LDA gives AlCo2Mo in P4/mmm, tetragonal (remark: doubtful: it includes the strain energy of another functional's geometry) a formation energy of -0.30 eV per atom.
PET-OMat-S (machine-learned potential) predicts that SnVGe in P3_212, trigonal has a formation energy of 0.05 eV per atom.
PET-OMat-S (machine-learned potential) gives AlNi2Hf2Sb in I-42d, tetragonal a formation energy of -0.64 eV per atom.
r2SCAN predicts that Co4Nb4SiGe3 in P-43m, cubic has a formation energy of -0.56 eV per atom.
MACE-MPA-0 (machine-learned potential) predicts that CuBe3S4 in P-43m, cubic has a formation energy of -0.78 eV per atom.
PBEsol predicts that Al5Ni in P-3m1, trigonal has a formation energy of -0.15 eV per atom.
r2SCAN+SOC gives Al2ZnAu8 in P-1, triclinic (remark: doubtful: it includes the strain energy of another functional's geometry) a formation energy of -0.24 eV per atom.
BLYP gives Sn2Au3Sb2 in C2/m, monoclinic (remark: doubtful: it includes the strain energy of another functional's geometry) a formation energy of 0.01 eV per atom.
SevenNet-l3i5 (machine-learned potential) gives La3BaTeS3 in Imma, orthorhombic a formation energy of -1.88 eV per atom.
HSE06 predicts that Sn2Rh2Sr in P4/nmm, tetragonal (remark: doubtful: it includes the strain energy of another functional's geometry) has a formation energy of -0.76 eV per atom.
LDA predicts that TiHfMgO5 in Cmc2_1, orthorhombic (remark: doubtful: it includes the strain energy of another functional's geometry) has a formation energy of -3.46 eV per atom.
PET-OMat-S (machine-learned potential) predicts that Ir3Ru2NiBa3As6 in F222, orthorhombic has a formation energy of -0.66 eV per atom.